First-principles data

Ca2MnSbO6 (space group No. 11) | DFT (r2SCAN) (remark: not the ground state) | largest spin moment on one atom: 3.481 μB
thallium iron sulfide TlFeS2 (space group No. 12) | r2SCAN+rVV10 (remark: not the ground state; doubtful: the cells may be in different spin or electronic states, so their differences needn't come from the stated change) | density of states within about 0.4 eV of the Fermi level: 0.683 states/eV per atom
scandium bismuth aluminum oxide ScBi2AlO6 (space group No. 14) | MACE-MPA-0 (machine-learned potential) | shear modulus (Hill average): 70.31 GPa | Young's modulus (Hill average): 184.6 GPa | Poisson's ratio (Hill average): 0.313 | longitudinal speed of sound in a polycrystal: 5.709 km/s | transverse speed of sound in a polycrystal: 2.980 km/s | elastic Debye temperature: 430.2 K
LaF2I (space group No. 166), neutral missing La atom (v(La)), 32-atom cell | r2SCAN+D3(BJ) | mean outward shift of the defect site's first shell of neighbours: 0.292 Å | largest shift of a host atom: 1.853 Å
Sr5InGa5 (space group P-6m2), neutral Sr vacancy (14-fold site), 33-atom cell, from the pure elements | DFT (PBEsol) | formation energy: 1.23 eV
Pt2Si3 (space group P63/mmc), (10-10) surface, 13.5 Å film | DFT (r2SCAN) | surface energy: 1.89 J/m2
SrFe2Se4 (space group I4/m) | TM | magnetic moment: 0.86 μB/atom
GeS2O8 (space group No. 12), O-site Cl (Cl(O)) (site 3 of 3), 1 in 24 | rVV10 | net spin moment of the cell: 1 μB | largest spin moment on one atom: 0.222 μB
tantalum niobium molybdenum phosphide Ta3Nb2Mo2P7 (space group No. 156), neutral missing Mo atom (v(Mo)) (site 1 of 2), 42-atom cell, from the pure elements | r2SCAN+SOC (remark: doubtful: it includes the strain energy of another functional's geometry) | formation energy: 3.20 eV
indium gallium aluminum phosphide InGa2Al3P6 (space group No. 5) | PET-OMAD-S (machine-learned potential) | volume: 21.1 Å³/atom
intermetallic V5W3Pd4 (space group No. 107) | vdW-DF2 (remark: doubtful: it includes the strain energy of another functional's geometry) | formation energy: 0.07 eV/atom
barium nickel silicide BaNi2Si, (100)-oriented film, about 10 Å thick, with Ca for the outermost Ba | optPBE-vdW | calculated band gap: 0.00 eV